Calculated properties

With DFT-r2SCAN, we obtain for Ca2PuO4 (space group Pbam) an electron effective mass along the c axis of 8.5 m0, a me* along b of 18 m0 and an electron effective mass along [100] of 43 m0.
Calculations on Ba3Sr3ZnIn2 (space group P-62m) with DFT-r2SCAN yield a net spin moment of 0.2 μB/atom.
With DFT-r2SCAN, we obtain for Sc3PtSi3 (space group Pnma) a density of states at the Fermi level with spin-orbit coupling of 0.54 per eV per atom and an atomisation energy per atom including spin-orbit effects of 5.50 eV/atom.
With DFT-r2SCAN, we obtain for RuMg₂Sc₂ (space group I4/mmm, #139) a magnitude of the Mg quadrupole coupling constant of 0.308 MHz, a highest-frequency Mg NQR line of 0.093 MHz, a principal component of the electric field gradient at the ruthenium site of 6.22 ×10²¹ V/m², an electric field gradient asymmetry η at the ruthenium nucleus of 0.00, a magnitude of the Ru quadrupole coupling constant of 69.1 MHz and a highest-frequency Ru NQR line of 20.7 MHz.
Calculations on Ru₅Ta (space group Cmmm, #65) with DFT-r2SCAN yield a volume-normalised absorption cross-section of a small spherical particle in water over 400–700 nm of 7.2 μm²/μm³ and a volume-normalised absorption cross-section of a small spherical particle in water over 700–1350 nm of 2.7 μm²/μm³.
With DFT-r2SCAN, we obtain for Sn₃AuSr (space group Cmmm, #65) a volume-normalised absorption cross-section of a small spherical particle in water over 400–700 nm of 19 μm²/μm³ and a volume-normalised absorption cross-section of a small spherical particle in water over 700–1350 nm of 4.9 μm²/μm³.
With DFT-r2SCAN, we obtain for Zn₄PtMn (space group Cmmm, #65) a plasma energy of 4.76 eV, an rms band velocity at the Fermi level of 6.63 ×10⁵ m/s, a ρλ of 15.4 ×10⁻¹⁶ Ω m², a lowest Drude plasma frequency of 4.47 eV, a maximum plasma frequency of 5.16 eV and a ρλ product along the best axis of 12.9 ×10⁻¹⁶ Ω m².
Calculations on GaZnMg₆Ba₂ (space group R3̄m, #166) with DFT-r2SCAN yield a K0 of 31 GPa.